DFT results

Formula; Case; Functional; Remark; Host-band free-carrier density normalised to the dopant density
SnO2 (P42/mnm) with Ti on 6.25% of the Sn sites (1.7×10²¹ cm⁻³); periodic array of neutral dopants, at the undoped r2SCAN lattice, no spin-orbit coupling; TASK on r2SCAN geometries; not checked against measurements; 0.00